Simulation summary

Within r2SCAN, Pb2HfNbO6 [P4/mmm] (pressure: 5 GPa) is found to have a density of states within about 0.2 eV of the Fermi level of 0.360 states/eV per atom.
FeNiBP [Pm] (at 6 GPa) was studied in LDA, where its density of states within about 0.2 eV of the Fermi level equals 0.561 states/eV per atom.
AlB$_4$Sb$_5$ [R3m] was studied in MS2, where its density of states within about 0.2 eV of the Fermi level equals 0.101 states/eV per atom.
MgCaGe$_2$Si$_2$ [R3m] (-3% [1$\bar{1}$00] uniaxial strain) was studied in PBEsol, where its density of states within about 0.2 eV of the Fermi level equals 0.217 states/eV per atom, its energy relative to the unstrained cell equals 5.982 meV/atom and its uniaxial stress, positive in tension equals -3.000 GPa.
titanium monosulfide [P$\bar{6}$m2] was studied in PBEsol (remark: doubtful), where its density of states within about 0.2 eV of the Fermi level equals 0.189 states/eV per atom.
MgRh2Sn [Fm-3m] was studied in LAK, where its density of states within about 0.2 eV of the Fermi level equals 0.381 states/eV per atom and its mean Fermi velocity equals 4.519 10⁵ m/s.
ordered IrGe$_{0.5}$Si$_{0.5}$ [P4/mmm] was studied in WC, where its density of states within about 0.2 eV of the Fermi level equals 0.484 states/eV per atom and its mean Fermi velocity equals 5.973 10⁵ m/s.
Within PBE, Pt$_6$GeSi$_2$ [P$\bar{6}$2m] (biaxially strained by +1% in the (0001) plane) is found to have a density of states within about 0.2 eV of the Fermi level of 0.213 states/eV per atom and a mean in-plane stress, positive in tension of 1.123 GPa.
Within PBE, intermetallic Ag$_4$Pd [Ccce] (with the lattice vectors of Ag$_4$In) is found to have a density of states within about 0.2 eV of the Fermi level of 0.310 states/eV per atom.
Within PBE, Mo [Fm-3m] is found to have a density of states within about 0.2 eV of the Fermi level of 1.276 states/eV per atom and a mean Fermi velocity of 5.339 10⁵ m/s.
Within PBE, a 2D sheet of FeZnPBr (remark: not the ground state) is found to have a density of states within about 0.2 eV of the Fermi level of 0.483 states/eV per atom, a spin polarisation near the Fermi level of -51.04 % and a largest spin moment on one atom of 2.472 μB.
Within PBEsol, beta-Pd$_3$Mg is found to have a density of states within about 0.2 eV of the Fermi level of 0.955 states/eV per atom, a shear modulus (Hill average) of 47.95 GPa, a Young's modulus (Hill average) of 130.2 GPa, an elastic constant C11 of 184.5 GPa, an elastic constant C12 of 136.0 GPa and an elastic constant C44 of 75.52 GPa.